With LDA, we obtain for triclinic NaLi3SiO4 [P1] a magnetic moment per atom of 0.0 μB per atom.

With r²SCAN+rVV10, we obtain for alpha-GaAsO4 a magnetic moment per atom of 0.0 μB per atom.

With r²SCAN, we obtain for tetragonal Cs2Th(AsO4)2 [I41/amd] a magnetic moment per atom of 0.0 μB per atom.

With r²SCAN, we obtain for NaH [Fm-3m] a magnetic moment per atom of 0.0 μB per atom.

Calculations on monoclinic BaSrPa2Ir4 [P21/m] with r²SCAN yield a magnetic moment per atom of 0.0 μB per atom.

Calculations on LiMgPtSn [F-43m] with r²SCAN+rVV10 yield a magnetic moment per atom of 0.0 μB per atom.

Calculations on tetragonal ThRhGe3 [I4mm] with r²SCAN+rVV10 yield a magnetic moment per atom of 0.0 μB per atom.

Calculations on ErAsSe [Pnma] with r²SCAN (remark: 4f moments left out) yield a magnetic moment per atom of 0.0 μB per atom.